Computed values

## GaN, interstitial fluorine next to a germanium-on-gallium substitution (Fᵢ–Ge_Ga), charge +1, spin 1/2, about C1 symmetry, nucleus: Ga with 4 N at 1.94 to 1.96 Å, 1.95 Å from the atom with the most spin
PBEsol on HSE06 geometries results
remark: this charge is never the stable one; the isotropic part lacks core polarization
isotropic ⁶⁹Ga hyperfine coupling a: -62.5 MHz
axial ⁶⁹Ga hyperfine coupling b (A∥ = a + 2b): -1.32 MHz